{"compound": "Na2ScBiSe2S2", "space_group": "P2/m", "method": "HSE06", "volume per atom [Å³/atom]": 24}
{"compound": "Ba2PbS3", "space_group": "P-3m1, No. 164", "system": "P-3m1-ordered, unlike-pair fraction 17%", "method": "HSE06", "theoretical Eg [eV]": 2.0}
{"compound": "europium hydride chloride (EuHCl)", "space_group": "P4/nmm, No. 129", "system": "ε_[110] = -0.5%, uniaxial", "method": "HSE06", "theoretical Eg [eV]": 1.9}
{"compound": "GeTiV", "space_group": "I4/mmm, No. 139", "method": "MACE-MPA-0 (machine-learned potential)", "volume per atom [Å³/atom]": 15}